Computed values

[PET-MAD-S 1.6 (machine-learned potential)] Cd₅MgS₂Te₄ (P1, #1), neutral magnesium antisite on the cadmium site (site 3 of 5), relative to the pure elements, supercell of 24 atoms: formation energy = -1.2 eV
[r2SCAN+D3(BJ)] Zn3SSe2 (Cm), neutral Se vacancy (site 4 of 4), 36-atom cell, from the pure elements: formation energy = 3.8 eV
[PET-MAD-S 1.6 (machine-learned potential)] NbTiZrN₃ (C2/c, #15), neutral zirconium antisite on the niobium site, relative to the pure elements, supercell of 36 atoms: formation energy = -1.6 eV
[LAK] Zn₂CdMgO₄ (I-42m, #121), neutral cadmium vacancy, relative to the pure elements, supercell of 32 atoms (remark: doubtful: it includes the strain energy of another functional's geometry): formation energy = 5.0 eV
[HSE06 hybrid DFT] W₃TaS₃Se₅ (Cm, #8), neutral selenium vacancy (site 1 of 5), relative to the pure elements, supercell of 24 atoms (remark: doubtful: it includes the strain energy of another functional's geometry): formation energy = 3.4 eV
[HSE06 hybrid DFT] PdCs₂H₂ (I4/mmm, #139), neutral palladium vacancy, relative to the pure elements, supercell of 25 atoms (remark: doubtful: it includes the strain energy of another functional's geometry): formation energy = 1.2 eV
[r2SCAN meta-GGA] In₅Sc₃ (Cmmm, #65), neutral indium vacancy (site 2 of 3), In-rich case, periodic cell with 32 atoms: formation energy = 1.6 eV
[HSE06 hybrid DFT] Hf₂CaBaO₆ (Imm2, #44), neutral oxygen vacancy (site 2 of 3), relative to the pure elements, supercell of 30 atoms (remark: doubtful): formation energy = 6.7 eV
[r2SCAN+D3(BJ)] Bi₂S₃ (P-1, #2), neutral sulfur vacancy (6-fold site), Bi-rich case, periodic cell with 30 atoms: formation energy = 1.6 eV
[r2SCAN meta-GGA] Pd4Zn2GaSn (P4/mmm), neutral Zn vacancy (14-fold site), 32-atom cell, from the pure elements: formation energy = 0.6 eV
[r2SCAN meta-GGA] CuIrMg₂O₆ (R3, #146), neutral magnesium vacancy (site 1 of 2), relative to the pure elements, supercell of 40 atoms (remark: doubtful): formation energy = 7.0 eV
[r2SCAN meta-GGA] InZn₃Pd₄La₂ (P-4m2, #115), neutral lanthanum antisite on the palladium site (site 2 of 3), relative to the pure elements, supercell of 30 atoms (remark: doubtful: the cell's symmetry or starting geometry may have kept it from a lower structure): formation energy = 2.1 eV